Compound, Case, Theory, Remark, Result
low-density amorphous structure of InGaZnO4 at 5.53 grams per cubic centimetre, "Zn atom (neighbours O at 1.92, 1.92 and 2.06 Å; H at 1.72 Å; nearest metal In at 2.80 Å; 1.72 Å from the defect) at an O vacancy with one H 2.2 Å away (charge -1; as H on metal; the missing O was bonded to 2 In and 1 Ga; the metals nearest to the vacant site are In at 1.4 Å, In at 1.9 Å, Ga at 2.9 Å, Zn at 3.0 Å and Ga at 3.1 Å)", HSE06 ΔSCF on r2SCAN geometries, "not checked against measurements; a learned potential made the glass; it may ionize in a larger cell; metals trap two of the electrons, and in HSE06 such forms are almost never as stable as charge +1; without the cell's charged background, about 0.2 eV higher per unit of positive charge", core-level Zn 2p binding-energy shift (relative to its element's mean in the defect-free film) -0.31 eV
amorphous SiO2 on amorphous InGaZnO4, Zn atom (bonded to 3 O at 2.00 to 2.07 Å and 1 S at 2.56 Å; bonded to the added S; 2.7 Å into the amorphous InGaZnO4 from the interface) at an O vacancy with added S (charge 0; 1.5 Å into the amorphous InGaZnO4 from the interface) in a stack, r2SCAN ΔSCF on HSE06 geometries, atoms' shifts narrowly missed their lab check; one small model of the interface, core-level Zn 2p binding-energy shift (relative to the mean line inside the amorphous InGaZnO4 without the defect) 0.40 eV